Calculated properties

MnCoPtGa(110) slab (F$\bar{4}$3m, #216), 6.3 Å thick / LDA / electron work function: 4.9 eV
TaV$_5$C$_4$, slab model of the (100) surface, thickness: approx. 12 Å, indexing: ordered cell / HSE06 / electron work function: 4.5 eV